crystal; space group; system; theory; result
K2PbSeTe; P21/m; (010) surface, 13.5 Å film; HSE06; ionization potential 4.29 eV
In3PdRh2Y3; #189; (10-10) surface, 6.5 Å film; WC; density of states within about 0.2 eV of the Fermi level 0.680 states/eV per atom